Crystal, Case, Functional, Remark, Result
wurtzite GaN co-doped with Ca (16.7% of cation sites) and Si (16.7% of cation sites), "(0001) film at -2% biaxial strain, one quasi-random Ga32Ca8Si8N48 cell, single domain", DFT-LDA, not checked against measurements; functionals disagree widely, piezoelectric constant e33 0.53 C m⁻²
amorphous Al₂O₃ with 7.2 OH/nm², "reaction O-[C4H12NSi]* + Hf(NMe2)4 → O-Hf(NMe2)3* + [C4H12NSi]NMe2 (Hf(NMe2)4 = tetrakis(dimethylamido)hafnium) at a full inhibitor layer of bis(dimethylamino)dimethylsilane (bound by SiMe2(NMe2)2 + H* → SiC4H12N* + C2H7N; 1.8 per nm²), less one molecule per cell,, 1.11 nm² cell", optB88-vdW//r²SCAN+rVV10, "not checked against measurements; from a constrained structure, not a true saddle; one patch of a glass that a learned potential made; the slab has a lower form", energy of the transition state with respect to the separated reactants -0.03 eV
"the aqueous conversion of [Cd(HPO4)(H2O)5] (distorted octahedral, singlet, ligand bound by 1 phosphoryl O, protonated at phosphoryl O) to [Cd(HPO4)(H2O)6] (capped trigonal prismatic, singlet, ligand bound by 1 phosphoryl OH, protonated at coordinated phosphoryl O)", "balanced by liquid water; ligand, in any protonation state: phosphate", PBE0-D3(BJ)/SMD//B3LYP-D4 with no outer waters, not checked against measurements, ΔG°(25 °C) 17.8 kJ mol⁻¹
a free-standing (211) film of 5 cation layers cut from antipolar orthorhombic (Pbca) HfO2, "indexed on a 10.0 × 5.2 × 5.0 Å cell, at +3% biaxial strain, bare", PBEsol on r²SCAN+rVV10 geometries, not checked against measurements, "surface energy per unit area (mean of both faces, relative to the equally strained crystal) 1.38 J/m2; energy with respect to strain-free monoclinic bulk (P21/c) 520.0 meV per cation; bulk energy change from the unstrained monoclinic (P21/c) phase to the parent crystal at the slab's strain 111.1 meV per cation; abs(E_vac(top face) − E_vac(bottom face)) 0.63 eV"
the gas-phase ligand exchange MoBr4 + Si2H6 → MoHBr3 + SiH3SiH2Br, -, transition-state theory with Eckart tunneling on r²SCAN-D4//ωB97X-D3(BJ), not checked against measurements, common logarithm of the high-pressure limiting rate coefficient in cm³ molecule⁻¹ s⁻¹ at 100 °C -27.3; common logarithm of the high-pressure limiting rate coefficient in cm³ molecule⁻¹ s⁻¹ at 200 °C -24.4; common logarithm of the high-pressure limiting rate coefficient in cm³ molecule⁻¹ s⁻¹ at 300 °C -22.5; common logarithm of the high-pressure limiting rate coefficient in cm³ molecule⁻¹ s⁻¹ at 400 °C -21.2
one Ag atom on free-standing monolayer 1H-WS2 with two neighbouring empty S columns, -, r²SCAN+rVV10, not checked against measurements, through-sheet diffusion barrier from where the atom lands 3.36 eV
wurtzite AlN alloyed with Ti at 4.17% of the metal sites and C at 4.17% of the non-metal sites, "stress-free, one quasi-random Al46Ti2C2N46 cell", r²SCAN+rVV10, -, ECN of Al 4.0; average bond distance of Al to its bonded neighbors 1.895 Å; ECN of Ti 4.0; average bond distance of Ti to its bonded neighbors 1.939 Å; ECN of N 4.0; average bond distance of N to its bonded neighbors 1.895 Å
"slab model of the monoclinic Hf₀.₅Zr₀.₅O₂ (100) surface (P21/c, free-standing, 6 cation layers)", "Hf and Zr in alternate planes, with 2 × (O replaced by NH) on each face per 27 Å² cell", r²SCAN+rVV10, not checked against measurements, mean bond length of N bound to 4 cations (inside the film) 2.12 Å; mean Bader charge of N bound to 4 cations (inside the film) -1.66 e